DFT results

[HISS] Al3InO4 (Amm2, No. 38) (remark: doubtful: the cell and its end members may not have kept one structure): InO–AlO mixing energy (I4/mmm endmembers as reference) = -14.84 meV/atom